1. tetragonal BaPtAgSn<sub>2</sub> [P4/nmm]: r2SCAN meta-GGA interband ε2 (3 eV) 5.9, interband ε2 (5 eV) 6.9
2. cubic MgZr<sub>3</sub>N [Pm-3m]: r2SCAN meta-GGA wavelength (dip in reflectance) 590 nm, reflectance (dip in reflectance) 45 %
3. huntite-type GdCr<sub>3</sub>(BO<sub>3</sub>)<sub>4</sub>: r2SCAN+U gap slope with pressure 21.9 meV/GPa, calculated gap slope with log volume -4.02 eV, calculated least direct gap slope with log volume -4.39 eV, log moment slope with log volume 0.09, hydrostatic bulk modulus 183 GPa
4. triclinic ZnTaO<sub>3</sub> [P-1]: r2SCAN shifted to the HSE06 gap refractive index at long wavelengths 2.26, electronic permittivity 5.11, refractive index at 589 nm 2.40, birefringence at long wavelengths 0.286, birefringence at 589 nm 0.400, Abbe number 9.2
5. monoclinic Eu<sub>2</sub>Co<sub>3</sub>O<sub>8</sub> [C2/m]: r2SCAN+U energy above hull 70 meV/atom, density 6.81 g/cm³
6. monoclinic Sr<sub>3</sub>IrSn<sub>3</sub> [C2/m]: r2SCAN meta-GGA volume 30.3 Å³/atom
7. trigonal Rb<sub>3</sub>Pm(BO<sub>3</sub>)<sub>2</sub> [P-3m1]: r2SCAN meta-GGA nearest neighbours (B–O) 1.39 Å, nearest neighbours (Pm–O) 2.36 Å, nearest neighbours (Rb–O) 2.88 Å
8. Zn4FeSe5 [R3m]: r2SCAN meta-GGA Curie Weiss temperature -483 K
9. monoclinic CaC<sub>2</sub> [C2/m]: r2SCAN meta-GGA formation energy -0.14 eV/atom [observed: CaC2 (C11, I4/mmm): formation enthalpy = -59.8 kJ/mol, or -0.207 eV/atom (298 K)]
10. LuTc4Ge2 [Cmmm]: r2SCAN meta-GGA permittivity at 633 nm (ε1) 17, permittivity at 633 nm (ε2) 18
11. PtTe4Cl [C2/m]: r2SCAN+rVV10 electrons per atom (filled shells, Cl 3p) 5.5, band centre from the valence band top (filled shells, Cl 3p) -3.07 eV
12. La4CoAu3 [P4/mmm]: r2SCAN meta-GGA mean Bader charge (La) 1.39 e, mean Bader charge (Co) -1.17 e, mean Bader charge (Au) -1.46 e
13. tetragonal Y<sub>5</sub>Sc<sub>4</sub>Pt<sub>4</sub> [I4/m]: r2SCAN meta-GGA nearest neighbours (Sc–Pt) 2.71 Å, nearest neighbours (Y–Pt) 2.96 Å
14. monoclinic Cs<sub>3</sub>AuO<sub>2</sub> [P2<sub>1</sub>/c]: r2SCAN+rVV10 nearest neighbours (Au–O) 2.00 Å, nearest neighbours (Cs–O) 2.76 Å
15. La2Pt3GaSn4 [P-4m2]: r2SCAN meta-GGA volume 23.0 Å³/atom
16. Cu2RuO5 [C2/m]: r2SCAN+U mean Bader charge (Cu) 1.25 e, mean Bader charge (Ru) 2.13 e, mean Bader charge (O) -0.93 e